DFT results

Compound  Space group  Functional  Remark  Heat of formation [eV atom⁻¹]
La3SbBi2  P-3m1  HSE06 hybrid DFT  -  -1.4
Zr2VIn  P4/mmm  r2SCAN meta-GGA  -  -0.1
Cd2Zn3SSe4  R3m  r2SCAN+rVV10  doubtful: it includes the strain energy of another functional's geometry  -0.8
Zn4Cu4As3P  I4mm  HSE06 hybrid DFT  -  -0.1
Y2RuNiZn  Imm2  mBEEF  doubtful: it includes the strain energy of another functional's geometry  -0.5
In3Ga2N4As  R3m  HSE06 hybrid DFT  -  0.0
HfInTe2  R-3m  GGA-PBEsol  -  -0.5
TiNbMoCu  F-43m  HSE06 hybrid DFT  -  0.0
Zr6Zn2P  P-62m  HSE06 hybrid DFT  -  -0.5
Fr2AsOF5  I4mm  GGA-PBEsol  -  -2.4
Ti6PtIn  Pm-3  PET-MAD-S 1.6 (machine-learned potential)  -  -0.4
Cs2PtP2  Cmcm  PET-OMAD-S (machine-learned potential)  -  -0.6
ZrAuF6  P-1  r2SCAN+D3(BJ)  -  -2.7
Sc2LaCu  P4mm  PET-OMat-S (machine-learned potential)  -  0.0
ordered MnAs1.5P2.5  P1  HSE06 hybrid DFT  -  0.0
SnB2TiS6  R-3  SevenNet-l3i5 (machine-learned potential)  -  -0.6
ordered GeS0.5Se0.5  I4_1/amd  GGA-PBEsol  -  -0.3
BaCa2As2  P-3m1  r2SCAN meta-GGA  -  -1.4
La3NOSeS  Cm  N12  doubtful: it includes the strain energy of another functional's geometry  -2.2
MgYAlPb2  P3m1  vdW-DF3-opt1  -  -0.2
KNaPH  P3m1  r2SCAN meta-GGA  -  -0.4
InGa5P3Sb3  P3m1  r2SCAN meta-GGA  -  -0.2
HgSbP  R3m  GGA-PBEsol  -  0.1
TaGeSe2  P-6m2  GGA-PBEsol  -  -0.5
InAlO3  Cmc2_1  SevenNet-0+D3(BJ) (machine-learned potential)  -  -2.3
Pb4CdHgS4Se2  P1  r2SCAN meta-GGA  -  -0.6
BaAg2Ge2  I4/mmm  HSE06 hybrid DFT  doubtful: it includes the strain energy of another functional's geometry  -0.3
ZrIn2Si  I4/mmm  PBEsol+SOC  doubtful: it includes the strain energy of another functional's geometry  -0.3
AuZn2Al  I-4m2  HSE06 hybrid DFT  -  -0.1
HgIn2Te2Se2  P2  r2SCAN meta-GGA  -  -0.5
Au2CdSiSe2STe  Cm  HSE06 hybrid DFT  -  -0.3
ZnCdSSe  Cm  PET-OMat-S (machine-learned potential)  -  -0.7